Computed values

- V5Se8 (vanadium selenide) (space group C2/m), (1 1 -1) surface: RPBE adsorption energy of atomic hydrogen at the GGA-RPBE level 0.55 eV, adsorption energy of atomic chlorine at the GGA-RPBE level -0.28 eV, RPBE adsorption energy difference E_ads(H) − E_ads(Cl) 0.83 eV
- Mg5SeS4 (space group I4/mmm): HSE calculated minimum direct band gap 3.66 eV, calculated E_g (with SOC) 3.43 eV